Simulation summary

With PBE, we obtain for Sc4In2O9 (Cm) (remark: doubtful: it includes the strain energy of another functional's geometry) an energy of mixing from In2O3 and Sc2O3 in the C2/m structure of 26.89 meV/atom.